{"compound": "Mg4GeSiO8", "space_group": "P3m1", "method": "MACE-MPA-0 (machine-learned potential)", "bulk modulus [GPa]": 107}